First-principles data

formula; symmetry; functional; volume [Å³/atom]
K3NbSe4; I-43m; DFT (PBE); 33.7
CsRb2LuTa2O8; P-3m1; DFT (r2SCAN); 19.1
Sr2ThTe4; I-42d; r2SCAN+rVV10; 32.9
TaMo2N3; Pmn2_1; DFT (PBE); 10.4